{"compound": "product complex (PC) for the ligand exchange PtCl2(CO)2(g) + AlH3(g) → PtHCl(CO)2(g) + AlH2Cl(g)", "system": "S = 0", "method": "ωB97X-D3(BJ)", "d(Pt–Cl) for the bond broken by the reaction [Å]": 3.40, "Pt-Cl Mayer bond order (bond broken by the reaction)": 0.05, "d(Al–H) for the bond broken by the reaction [Å]": 2.71, "Al-H Mayer bond order (bond broken by the reaction)": 0.05, "distance between the Pt and H atoms that become bonded in the reaction [Å]": 1.57, "Mayer bond order (MBO) of the Pt–H bond created during the reaction": 0.81}
{"compound": "gaseous PtCl3⁺", "system": "singlet, cation of: platinum trichloride", "method": "ωB97X-D3(BJ)", "Pt–Cl distance (center to ligand) [Å]": 2.111, "∠Cl–Pt–Cl [°]": 120}
{"compound": "reactant complex (RC) of the protolysis PtCl2(CO)2(g) + HCOOH(g) → Pt(HCOO)Cl(CO)2(g) + HCl(g)", "system": "S = 0", "method": "ωB97X-D3(BJ)", "d(Pt–Cl) for the bond broken by the reaction [Å]": 2.30, "Pt-Cl Mayer bond order (bond broken by the reaction)": 0.73, "d(H–O) for the bond broken by the reaction [Å]": 0.99, "H-O Mayer bond order (bond broken by the reaction)": 0.90, "distance between the Pt and O atoms that become bonded in the reaction [Å]": 3.23, "Mayer bond order (MBO) of the Pt–O bond created during the reaction": 0.04}
{"compound": "protonolysis reaction PtCl2(CO)2(g) + HCOOH(g) → Pt(HCOO)Cl(CO)2(g) + HCl(g)", "method": "ωB97X-D3(BJ)", "bond length r(Pt–Cl) (reactant 1, reacting bond) [Å]": 2.28, "MBO of the reacting Pt–Cl bond in reactant 1": 0.81, "Hirshfeld charge of Pt in the first reactant [e]": 0.33, "length of the reacting H–O bond in the second reactant [Å]": 0.97, "Mayer bond order of the reacting H-O bond in the second reactant": 0.95}
{"compound": "ligand redistribution PtF6(g) + AlCl3(g) → PtClF5(g) + AlCl2F(g)", "method": "ωB97X-D3(BJ)", "Pt–Cl internuclear separation for the new bond in the first-listed product [Å]": 2.23, "Mayer's bond order for the new platinum-chlorine bond in the first-listed product": 0.96, "Hirshfeld charge of Pt in the first product [e]": 0.91, "r(Al–F) for the bond formed in the second product [Å]": 1.64, "Al–F Mayer bond order in the second product (new bond)": 1.15, "Hirshfeld charge on Al in the second product [e]": 0.64}
{"compound": "gaseous PtCl", "method": "PBE0-D3(BJ)", "remark": "spin-orbit coupling is treated only roughly", "distance from the central Pt to the ligand Cl atom [Å]": 2.141, "intrinsic atomic orbital partial charge on the central platinum [e]": 0.27, "QTAIM charge on the central Pt [e]": 0.30}
{"compound": "ligand redistribution PtCl2(CO)2(g) + BH3(g) → PtHCl(CO)2(g) + BH2Cl(g)", "method": "ωB97X-D3(BJ)", "bond length r(Pt–Cl) (reactant 1, reacting bond) [Å]": 2.28, "MBO of the reacting Pt–Cl bond in reactant 1": 0.81, "Hirshfeld charge of Pt in the first reactant [e]": 0.33, "length of the reacting B–H bond in the second reactant [Å]": 1.20, "Mayer bond order of the reacting B-H bond in the second reactant": 0.98, "Hirshfeld charge on B in the second reactant [e]": 0.18}
{"compound": "the gas-phase protolysis Pt(CH3)2(cod) + HCl → Pt(CH3)(cod)Cl + CH4", "system": "cod: 1,5-cyclooctadiene", "method": "ωB97X-D3(BJ)", "Pt–Cl internuclear separation for the new bond in the first-listed product [Å]": 2.31, "Mayer's bond order for the new platinum-chlorine bond in the first-listed product": 0.78, "Hirshfeld charge of Pt in the first product [e]": 0.39, "r(H–C) for the bond formed in the second product [Å]": 1.10, "H–C Mayer bond order in the second product (new bond)": 1.00}
{"compound": "encounter complex of PtCl2(CO)2 and (CH3)3CNH2 in the gas-phase protolysis yielding Pt((CH3)3CNH)Cl(CO)2 and HCl", "system": "S = 0", "method": "ωB97X-D3(BJ)", "d(Pt–Cl) for the bond broken by the reaction [Å]": 2.29, "Pt-Cl Mayer bond order (bond broken by the reaction)": 0.80, "d(H–N) for the bond broken by the reaction [Å]": 1.02, "H-N Mayer bond order (bond broken by the reaction)": 0.98, "distance between the Pt and N atoms that become bonded in the reaction [Å]": 3.56, "Mayer bond order (MBO) of the Pt–N bond created during the reaction": 0.00}
{"compound": "the gas-phase protolysis Pt(CH2CHCH2)2 + HCl → Pt(CH2CHCH2)Cl + CH3CHCH2", "method": "ωB97X-D3(BJ)", "Pt–Cl internuclear separation for the new bond in the first-listed product [Å]": 2.24, "Mayer's bond order for the new platinum-chlorine bond in the first-listed product": 0.94, "Hirshfeld charge of Pt in the first product [e]": 0.25, "r(H–C) for the bond formed in the second product [Å]": 1.10, "H–C Mayer bond order in the second product (new bond)": 0.96}